Computed values

Sr-Pd-Zn-Al compound Sr₂PdZnAl₆ (R3̄), indium on the aluminum site, on 1 of 24 sublattice sites by DFT-r2SCAN => substitution energy 0.22 eV
Ti₃AlO (titanium aluminum oxide) (Cmcm), (110)-oriented surface, 5.8 Å thick by HSEsol => work function Φ 3.59 eV
ordered HfS₀.₅Se₁.₅, neutral selenium-site vacancy (site 2 of 3) in a sheet, supercell of 36 atoms by DFT-r2SCAN (remark: doubtful) => total magnetic moment per cell 0.490 μB, largest local spin magnetic moment μ_spin 0.096 μB
Rh-Cu compound Rh₃Cu₄ (I4/mmm) by DFT-r2SCAN => electronic density of states near the Fermi level (within about 0.4 eV) 0.945 states/eV per atom
Hf-Fe compound Hf₄Fe (I4/m) by DFT-r2SCAN => calculated bandgap 0.00 eV
ordered In₀.₅Ga₀.₂₅Al₀.₂₅As (P4̄m2), neutral indium-site vacancy, 32-atom host supercell, chemical potentials taken from the elemental phases by r2SCAN+rVV10 => formation energy E_f 3.88 eV
MnHfAs₂O₈ (I4̄m2) by DSH (remark: not the ground state) => calculated largest gap near E_F 5.590 eV, calculated occupied-unoccupied gap 5.590 eV, largest local spin magnetic moment μ_spin 4.559 μB
Sc₅ZrN₆ (scandium zirconium nitride) (C2/m), (010)-oriented surface, 4.8 Å thick by DFT-PBEsol => specific surface energy 3.11 J/m²
Co-Ni-Cu-Pt compound CoNi₂CuPt (C2) by EAM (force field) => compression modulus 189 GPa
ordered InSb₀.₇₅P₀.₂₅ (P4̄3m) by MACE-MPA-0 (machine-learned potential) => ΔE_f -0.13 eV/atom
α-tin monoxide, germanium on the tin site, on 1 of 16 sublattice sites by r2SCAN+rVV10 => a-axis lattice constant 3.778 Å, length of lattice vector c 4.749 Å, mean distance between the dopant and its 4 nearest neighbours 2.069 Å, change in average atomic volume -1.108 %
SnPS₃, 2D slab by DFT-HSE06 => E_vac − E_CBM 3.78 eV
Ag-In-Sn compound Ag₁₅InSn₄ (P4/mmm), neutral oxygen in an interstitial position, 40-atom host supercell, chemical potentials taken from the elemental phases by MACE-MPA-0 (machine-learned potential) => formation energy E_f -0.53 eV
Hf₆Zr₂C₃N₅ (Cm), neutral antisite zirconium on the hafnium sublattice (site 1 of 6), supercell of 48 atoms by DFT-r2SCAN => average outward movement of the atoms coordinating the defect site 0.043 Å, maximum atomic displacement in the host lattice 0.048 Å
WP2 (C2/m), (100) surface, 11.1 Å film by DFT-PBEsol => electronic density of states near the Fermi level (within about 0.2 eV) 0.430 states/eV per atom
InGaAlP₃ (indium gallium aluminum phosphide) (Cc), neutral antisite phosphorus on the aluminum sublattice, 36-atom host supercell, chemical potentials taken from the elemental phases by r2SCAN+D4 => formation energy E_f 3.51 eV